Simulation summary

| Formula | Space group | Theory | Calculated bandgap [eV] |
|---|---|---|---|
| LiSr2PtO6 | P21/c | HSE06 | 0.64 |
| orthorhombic Pd3K2Se4 | Fddd | HSE06 | 1.46 |